Computed values

Ga4PAs2Sb [P3m1] by PET-MAD-S 1.6 (machine-learned potential) => softest optical mode frequency at q = 0 (negative if unstable) 48.06 1/cm